First-principles data

Compound; Space group; Functional; max. atomic moment [μB]; Magnetization [T]; Modulus of the electron spin polarization P(EF) [%]; Energy of the lowest non-ferromagnetic order relative to the ferromagnetic state [meV per magnetic atom]
Ni4Pt5; C2/m; r²SCAN+rVV10; 0.97; 0.54; 69; 55